First-principles data

formula  symmetry  case  method  electron affinity [eV]  experimental value
(110) tetragonal BaWO4 surface  -  O-terminated, with O beneath, from the bulk band edges  r²SCAN  2.27  -
(001) monoclinic SrAg2GeF8 surface  P2/m  F-terminated, with 2 Ag beneath, from the bulk band edges  HSE  2.47  -
Ag2BeSnSe4  I-42m  (001) surface, ending in half a plane of Ag over 2 Se, from the bulk band edges  HSE  4.31  -
YAgSe2  P212121  (011) surface, ending in Ag over Se, from the bulk band edges  r²SCAN  3.90  -
(0001) rhombohedral CuAu3Te2 surface  R-3m  terminated by a half-occupied layer of Cu, with Te beneath, from the bulk band edges  r²SCAN+rVV10  4.01  -
(001) triclinic Cs3La(N3)6 surface  P-1  N-terminated, with N and CsN beneath, from the bulk band edges  r²SCAN  1.15  -
(110) melilite-type Sr2MnGe2O7 surface  -  terminated by a half-occupied layer of Mn, with 2 O beneath, from the bulk band edges  HSE  1.95  -
(011) monoclinic MoTe2O7 surface  P2_1/c  terminated by a half-occupied layer of O, with Te beneath, from the bulk band edges  HSE  4.47  -
(100) monoclinic GaP3O9 surface  P2_1/c  terminated by 2 O, with Ga beneath, from the bulk band edges  r²SCAN  2.28  -
(100) monoclinic Tl2Te3 surface  C2/c  terminated by a half-occupied layer of Te, with Tl beneath, from the bulk band edges  HSE  3.85  -
(001) monoclinic Sr(XeF2)3(PF6)2 surface  C2/m  F-terminated, with F (out of Xe2F), F2P, F, F, 2 F, 2 Xe (out of Xe2F), 2 F, Sr and 2 F beneath, from the bulk band edges  HSE  6.61  -
(11-1) M'-YTaO4 surface  P2/c  O-terminated, with 2 O beneath, from the bulk band edges  HSE  2.56  -
(1-11) triclinic BaSb2F12 surface  P-1  F-terminated, with F and F beneath, from the bulk band edges  r²SCAN+rVV10  4.68  -
C4H4N4O2Zn  P21/c  (11-1) surface, ending in half a plane of O2H2 over N, from the bulk band edges  HSE  1.85  -
MoO3  Pc  (10-1) surface, ending in half a plane of O over O, from the bulk band edges  HSE  5.72  MoO3 (Pnma): electron affinity 6.4 eV
(110) orthorhombic SnO surface  Cmce  O-terminated, with Sn, pattern: 2 of 2 that end so beneath, from the bulk band edges  r²SCAN+rVV10  3.41  SnO (P4/nmm): electron affinity 3.8 eV (printed film about 4 nm thick, UPS)
Ga2AlN3  Imm2  (010) surface, ending in GaN over AlN, from the bulk band edges  HSE  2.90  -
(001) clinopyroxene CaMgGe2O6 surface  -  terminated by 2 O, with O beneath, from the bulk band edges  r²SCAN  3.06  -
(101) monoclinic GeSb4S7 surface  P2_1/m  terminated by a half-occupied layer of S, with a half-occupied layer of S and SbS beneath, from the bulk band edges  r²SCAN+rVV10  4.50  -
BaLaAgTe2S  Cmcm  (100) surface, ending in BaLaAgTe2S over BaLaAgTe2S, from the bulk band edges  r²SCAN+rVV10  3.32  -
(110) tetragonal Cu2ZnSnS4 surface  I-42m  Cu2S2-terminated, with ZnSnS2 beneath, from the bulk band edges  HSE  5.15  -
(110) alpha-Be3N2 surface  -  Be2N-terminated, with Be2N2 beneath, from the bulk band edges  r²SCAN  1.39  -
Cu(O2)F3  P2/m  (10-2) surface, ending in half a plane of Cu over OF, from the bulk band edges  r²SCAN+rVV10  7.85  -
(010) monoclinic BaSn2O3 surface  C2/c  terminated by 2 Sn, with 2 O beneath, from the bulk band edges  r²SCAN  2.45  -
(101) orthorhombic AgCoPtO4 surface  Imma  terminated by a half-occupied layer of Co, with Ag beneath, from the bulk band edges  HSE  2.69  -
(001) monoclinic Ba3P3N7 surface  P2/c  Ba-terminated, with PN beneath, from the bulk band edges  HSE  -0.03  -
(0001) trigonal NiIrF6 surface  P-31c  Ni-terminated, with 3 F beneath, from the bulk band edges  HSE  8.52  -
Rb4CdBr6  R-3c  (01-12) surface, ending in half a plane of Rb over Br, from the bulk band edges  HSE  0.96  -
(10-14) rhombohedral MnSnF6 surface  R-3  F-terminated, with F beneath, from the bulk band edges  r²SCAN+U  5.12  -
(0001) hexagonal PuH3 surface  P6_3/mmc  H-terminated, with PuH beneath, from the bulk band edges  r²SCAN  3.87  -
Mg6Se5S  C2/m  (111) surface, ending in Mg2Se2 over Mg2SeS, from the bulk band edges  r²SCAN  2.85  -
(111) orthorhombic PbSe surface  Cmcm  PbSe-terminated, with PbSe beneath, from the bulk band edges  HSE  3.68  PbSe (Fm-3m): electron affinity 4.2 eV